First-principles data

We ran DFT (PBEsol) on a v_Br^{0} center in K2IrBr6 (space group Fm-3m) (relative to the pure elements, supercell of 36 atoms) and found that its E_form is 1.29 eV.
We ran DFT (r2SCAN) on a Cd_Zn^{0} center (next to 4 Se) in Cd4Zn2Se5Te (space group P3m1) (relative to the pure elements, supercell of 36 atoms) and found that its E_form is -0.09 eV.
We ran DFT (PBEsol) on a Xe_i^{0} center in Sc3PtZn3Si2 (space group P31m) (relative to the pure elements, supercell of 27 atoms) and found that its E_form is 9.54 eV.
When a Ba_i^{0} center in BaZn2Bi2 (space group I4/mmm) (relative to the pure elements, supercell of 25 atoms) is calculated with AM05 (remark: doubtful: it includes the strain energy of another functional's geometry), the E_form is 1.65 eV.
When a neutral H interstitial in GaB4P5 (space group R3m) (30-atom cell, from the pure elements) is calculated with DFT (r2SCAN), the E_form is 1.93 eV.
We ran SOGGA on a v_W^{0} center in WPt5 (space group R32) (W-rich environment, 24 atoms per supercell) and found that its E_form is 2.43 eV.
We ran DFT (PBEsol) on a v_Zr^{0} center in Zr2CoPt3Si4 (space group P-4m2) (relative to the pure elements, supercell of 40 atoms) and found that its E_form is 3.91 eV.
When a v_Ag^{0} center (next to 4 Ag and 8 Al) in Ag4Al5 (space group C2/m) (Ag-rich environment, 27 atoms per supercell) is calculated with DFT (r2SCAN), the E_form is 0.66 eV.
We ran DFT (r2SCAN) on a v_C^{0} center (site 4 of 6) in TiHf4NbC6 (space group P3m1) (relative to the pure elements, supercell of 48 atoms) and found that its E_form is 1.37 eV.
When a Ca_Ni^{0} center in CaNi2In2 (space group I4/mmm) (relative to the pure elements, supercell of 25 atoms) is calculated with DFT (PBEsol) (remark: doubtful: the cell, or its vacuum, may be too small for this result), the E_form is 1.03 eV.
When a neutral Al-on-Rh antisite in MgIrRhAl (space group F-43m) (32-atom cell, from the pure elements) is calculated with DFT (LDA) (remark: doubtful: it includes the strain energy of another functional's geometry), the E_form is 0.72 eV.
When an As_i^{0} center in Ca8As5Se (space group I-4) (relative to the pure elements, supercell of 28 atoms) is calculated with PET-OMAD-S (machine-learned potential), the E_form is 1.18 eV.
We ran DFT (r2SCAN) on an Al_Ti^{0} center in Ti2MnPt2PdAl2 (space group P-4m2) (relative to the pure elements, supercell of 32 atoms) (remark: doubtful: it includes the strain energy of another functional's geometry) and found that its E_form is 0.21 eV.
We ran DFT (r2SCAN) on a neutral Na vacancy in CsRbNa2S2 (space group P4mm) (48-atom cell, from the pure elements) and found that its E_form is 3.04 eV.
When a v_Al^{0} center (site 1 of 3) in LaY2Al9 (space group C2/m) (relative to the pure elements, supercell of 36 atoms) is calculated with PET-OMat-S (machine-learned potential), the E_form is 1.38 eV.
We ran DFT (r2SCAN) on a v_C^{0} center in Nb4AuSiC2 (space group P-6m2) (relative to the pure elements, supercell of 32 atoms) and found that its E_form is 2.57 eV.
We ran DFT (r2SCAN) on a v_Ge^{0} center (9-fold site) in BaRh6Ge4 (space group P-6m2) (relative to the pure elements, supercell of 33 atoms) and found that its E_form is 4.52 eV.
When a Mg_Cu^{0} center (6-fold site) in MgCu2O4 (space group Imma) (relative to the pure elements, supercell of 28 atoms) is calculated with SevenNet-l3i5 (machine-learned potential), the E_form is -3.30 eV.
When a v_Ni^{0} center (site 3 of 5) in MnFeNi14 (space group P4/mmm) (relative to the pure elements, supercell of 32 atoms) is calculated with DFT (r2SCAN), the E_form is 1.76 eV.
We ran r2SCAN+SOC on a Sn_S^{0} center (site 4 of 7) in Sn4S7Te (space group Pm) (relative to the pure elements, supercell of 24 atoms) (remark: doubtful: it includes the strain energy of another functional's geometry) and found that its E_form is 1.98 eV.
When a Mn_Ga^{0} center in MnFeGa (space group I4mm) (relative to the pure elements, supercell of 27 atoms) is calculated with PET-OMat-S (machine-learned potential), the E_form is 0.22 eV.
When a Zn_i^{0} center in LaZnGa3 (space group I4mm) (relative to the pure elements, supercell of 25 atoms) is calculated with DFT (r2SCAN), the E_form is 3.00 eV.
When a H_i^{0} center in Ni (space group R-3m) (relative to the pure elements, supercell of 27 atoms) is calculated with hybrid DFT (HSE06) (remark: doubtful: it includes the strain energy of another functional's geometry), the E_form is -0.40 eV.
When a Nb_Ta^{0} center in TaNb7 (space group I4/mmm) (Ta-rich environment, 32 atoms per supercell) is calculated with r2SCAN+SOC (remark: doubtful: it includes the strain energy of another functional's geometry), the E_form is 0.00 eV.
When a Ti_i^{0} center in Ti6CuAl (space group P-6m2) (relative to the pure elements, supercell of 24 atoms) is calculated with DFT (LDA) (remark: doubtful: it includes the strain energy of another functional's geometry), the E_form is 0.98 eV.
We ran r2SCAN+SOC on a neutral Pd-on-Nb antisite in Nb2Pd9Sb (space group P4/mmm) (24-atom cell, from the pure elements) (remark: doubtful: it includes the strain energy of another functional's geometry) and found that its E_form is 0.47 eV.
We ran DFT (PBEsol) on a Ga_As^{0} center in Ga4NP2As (space group P-4m2) (relative to the pure elements, supercell of 32 atoms) and found that its E_form is 1.52 eV.
When a Va_C^{0} center in Nb4V2CN5 (space group P3m1) (relative to the pure elements, supercell of 48 atoms) is calculated with AM05 (remark: doubtful: it includes the strain energy of another functional's geometry), the E_form is 1.53 eV.
We ran DFT (r2SCAN) on a N_i^{0} center in La2Au4Ga3Si (space group P-4m2) (relative to the pure elements, supercell of 30 atoms) and found that its E_form is -0.16 eV.
We ran DFT (PBEsol) on a v_Nb^{0} center (site 1 of 3) in Nb10Ge7 (space group P-31m) (Nb-rich environment, 34 atoms per supercell) and found that its E_form is 1.88 eV.
We ran hybrid DFT (HSE06) on a neutral Ir-on-Zn antisite in Ca2Ir4ZnGa3 (space group P-4m2) (40-atom cell, from the pure elements) (remark: doubtful: it includes the strain energy of another functional's geometry) and found that its E_form is 1.23 eV.
We ran MACE-MPA-0 (machine-learned potential) on a v_Ge^{0} center (site 4 of 5) in SnGe5 (space group P6_3mc) (Ge-rich environment, 48 atoms per supercell) and found that its E_form is 0.82 eV.